Calculations on In replacing Zn in zinc-blende ZnTe (charge +1) with PBEsol yield a d(In–Te) for the 4 closest Te atoms of 2.78 angstrom and an In–Te bond-stretching stiffness for each of the 4 Te atoms closest to In of 5.0 eV/Å².